RuTa [R-3m], (11-20) slab, t_film = 8.7 Å / DFT (LDA) (remark: doubtful: it includes the strain energy of another functional's geometry) / surface energy per unit area: 2.63 J/m²
Sn2Ni3Cu [Immm], (001) slab, t_film = 6.4 Å / MACE-MPA-0 (machine-learned potential) / surface energy per unit area: 0.83 J/m²
Li2LuMg [Fm-3m], (110) slab, t_film = 7.5 Å / WC (remark: doubtful: it includes the strain energy of another functional's geometry) / surface energy per unit area: 0.89 J/m²
Cd2STe [R3m], (11-20) surface, 4.4 Å film / PET-OMAD-S (machine-learned potential) / surface energy per unit area: 0.22 J/m²
NiFe3B2 [Fmm2], (110) slab, t_film = 7.2 Å / DFT-PBEsol / surface energy per unit area: 2.87 J/m²
Bh PtCo [P-6m2], (11-20) slab, t_film = 6.7 Å / DFT-PBEsol / surface energy per unit area: 2.45 J/m²
Cu5Pt [P-3m1], (10-10) slab, t_film = 4.5 Å / DFT-PBEsol / surface energy per unit area: 1.86 J/m²
bcc Fe [Im-3m], (110) slab, t_film = 22.0 Å / EAM (force field) / surface energy per unit area: 1.43 J/m² [experimental value: Fe (Im-3m): mean surface energy 1.95 J/m²]
AlScN2 [P4/mmm], (110) slab, t_film = 10.7 Å / DFT-PBEsol / surface energy per unit area: 1.14 J/m²
NaCl-type LiI, (110) slab, t_film = 4.2 Å / DFT (LDA) (remark: doubtful: it includes the strain energy of another functional's geometry) / surface energy per unit area: 0.23 J/m²
ilmenite-type NbLiO3 [R-3], (0001) slab, t_film = 9.4 Å / DFT-PBEsol / surface energy per unit area: 0.28 J/m²
TiZrN2 [P4/mmm], (110) slab, t_film = 6.6 Å / PET-OMat-S (machine-learned potential) / surface energy per unit area: 1.05 J/m²
L11 CuNi [R-3m], (10-10) slab, t_film = 4.3 Å / AM05 (remark: doubtful: it includes the strain energy of another functional's geometry) / surface energy per unit area: 2.65 J/m²
Zn3CdO4 [P3m1], (11-20) slab, t_film = 5.0 Å / MACE-MPA-0 (machine-learned potential) / surface energy per unit area: 0.79 J/m²
Ta4N5 [I4/m], (001) slab, t_film = 4.3 Å / PET-OMat-S (machine-learned potential) / surface energy per unit area: 1.23 J/m²
CuPt-ordered AlGaAs2, (11-20) slab, t_film = 8.1 Å / PET-OMAD-S+D3(BJ) (machine-learned potential) / surface energy per unit area: 0.98 J/m²